DFT results

Calculations on ordered Ge₀.₅Si₀.₅ [Pmma] with r2SCAN yield a computed slope of the minimum direct gap vs. ln(V/V0) of 1.25 eV and a bulk modulus −V(∂P/∂V) of 84.5 GPa.
With r2SCAN+U, we obtain for AgFeF5 [C2/c] a computed slope of the minimum direct gap vs. ln(V/V0) of 0.95 eV, a d(log moment)/d(log volume) of -0.05 and a bulk modulus −V(∂P/∂V) of 28.4 GPa.
With r2SCAN, we obtain for TaRhGe [F4̄3m] a computed slope of the minimum direct gap vs. ln(V/V0) of 0.06 eV and a bulk modulus −V(∂P/∂V) of 200 GPa.
With r2SCAN+U, we obtain for KNiP₃O₉ [R3] a computed slope of the minimum direct gap vs. ln(V/V0) of -1.82 eV, a d(log moment)/d(log volume) of -0.01 and a bulk modulus −V(∂P/∂V) of 40.7 GPa.
Calculations on BaCa₂Y₆O₁₂ [P6̄] with r2SCAN yield a computed slope of the minimum direct gap vs. ln(V/V0) of -5.03 eV and a bulk modulus −V(∂P/∂V) of 125 GPa.
Calculations on Zn₂Sc₂O₅ [R3m] with r2SCAN yield a computed slope of the minimum direct gap vs. ln(V/V0) of -3.05 eV and a bulk modulus −V(∂P/∂V) of 160 GPa.
With r2SCAN+rVV10, we obtain for BaSr₂As₂ [P3̄m1] a computed slope of the minimum direct gap vs. ln(V/V0) of -0.37 eV and a bulk modulus −V(∂P/∂V) of 29.9 GPa.
Calculations on CaZnTeO5 [C2/c] with r2SCAN yield a computed slope of the minimum direct gap vs. ln(V/V0) of -5.59 eV and a bulk modulus −V(∂P/∂V) of 75.9 GPa.
Calculations on orthorhombic BaNb₂O₆ [C222₁] with r2SCAN yield a computed slope of the minimum direct gap vs. ln(V/V0) of 0.65 eV and a bulk modulus −V(∂P/∂V) of 94.0 GPa.
With r2SCAN, we obtain for Sn4(C2O4)(PO4)2 [P21/c] a computed slope of the minimum direct gap vs. ln(V/V0) of 1.60 eV and a bulk modulus −V(∂P/∂V) of 17.4 GPa.
With r2SCAN, we obtain for Eu₂(CN₂)Cl₂ [C2/m] a computed slope of the minimum direct gap vs. ln(V/V0) of 2.05 eV, a d(log moment)/d(log volume) of 0.00 and a bulk modulus −V(∂P/∂V) of 46.4 GPa.
With r2SCAN+rVV10, we obtain for ZrSnS₄ [Pmn2₁] a computed slope of the minimum direct gap vs. ln(V/V0) of 3.28 eV and a bulk modulus −V(∂P/∂V) of 26.5 GPa.